In the lab, NiPtF6 (R-3) shows a = 4.94, c = 13.69 Å (LiSbF6 type, powder). At the GGA-PBEsol level, NiPtF6 (R-3) shows an a-axis length of 4.909 angstrom and a unit-cell edge length c of 13.57 angstrom. At the GGA-PBEsol level, HfSiC₂ (Cm, #8) shows an a-axis length of 21.54 angstrom, a b of 3.286 angstrom, a unit-cell edge length c of 5.966 angstrom, a density of 7.534 g/cc, a mean NN distance of 1.959 angstrom and a β (conventional cell) of 105.6 degrees.